Computed values

Crystal & Symmetry & Case & Functional & net spin moment [μB per atom] \\
\hline
VS$_2$ & #166 & +0.8% biaxial strain in the (0001) plane & LDA (VWN) & 0.00 \\